Computed values

Task: estimate the RPBE ΔSCF on r2SCAN+rVV10 geometries result for a surface Ti atom (bonded to 8 Si, and to F of the adsorbate; 0.1 Å above the adsorbate-free surface's top heavy atom; one of 2 alike) beside reacted F2 (split into 2 × F (on Ti)) on bare C54-TiSi2(001) (coverage 0.64 per nm²) (remark: its lab check passed, but had no case like this; the thin slab distorts; the surface is metastable, as it has a lower form; other products may be lower).
Answer: XPS chemical shift of Ti 2p3/2 from the substrate component 1.09 eV

Task: estimate the HSE06 ΔSCF on r2SCAN+rVV10 geometries result for a surface Ti atom (bonded to 5 O, and to Cl of the adsorbate; 1.4 Å below the adsorbate-free surface's top heavy atom; one of 3 alike) beside the adsorbed product of the step HfCl4 → HfCl3* + Cl* on pristine (110) facet of rutile-type TiO₂ (coverage = 0.87/nm2) (remark: its lab check passed, but had no case like this; the product may have lower forms; less sure, as electrons probably drifted into a level that the hole pulls down; less sure for a transition metal in a compound).
Answer: XPS chemical shift of Ti 2p3/2 from the substrate component 0.17 eV